Simulation summary

## gas-phase reaction HfBr(NMe2)3 → Hf(NMe2)3 + Br
CCSD(T)//PBE0-D3(BJ) results
remark: not checked against measurements
bond dissociation enthalpy at 298 K: 484.8 kJ/mol

## the gas-phase reaction As(NEt2)3 → As(NEt2)2 + NEt2
CCSD(T)//PBE0-D3(BJ) results
remark: not checked against measurements
bond dissociation enthalpy at 298 K: 237.5 kJ/mol

## the gas-phase reaction Cu(hfac)2(OMe2) → Cu(hfac)2 + Me2O, hfac: hexafluoroacetylacetonato
ωB97M(2)//PBE0-D3(BJ) results
remark: this method missed its lab check
bond dissociation enthalpy at 298 K: 55.0 kJ/mol

## the gas-phase reaction GaMe(OH)2 → GaMe(OH) + OH
PBE0-D3(BJ) results
remark: not checked against measurements
bond dissociation enthalpy at 298 K: 422.9 kJ/mol
reaction entropy at 298 K and 1 bar: 160 J/(mol K)

## gas-phase reaction GeH2(NH2Me) → GeH2 + MeNH2
PBE0-D3(BJ) results
remark: not checked against measurements
bond dissociation enthalpy at 298 K: 115.7 kJ/mol
reaction entropy at 298 K and 1 bar: 141 J/(mol K)

## gas-phase reaction Cr(CO)5(CNMe) → Cr(CO)5 + CNMe, CNMe: methyl isocyanide
r2SCAN-D4//PBE0-D3(BJ) results
remark: this method missed its lab check
bond dissociation enthalpy at 298 K: 199.0 kJ/mol

## the gas-phase reaction Ge(EtCp)2 → Ge(EtCp) + EtCp
ωB97M(2)//PBE0-D3(BJ) results
remark: not checked against measurements
bond dissociation enthalpy at 298 K: 278.1 kJ/mol

## gas-phase reaction SnMe3(iPr) → SnMe3 + iPr
PBE0-D3(BJ) results
bond dissociation enthalpy at 298 K: 245.9 kJ/mol
reaction entropy at 298 K and 1 bar: 186 J/(mol K)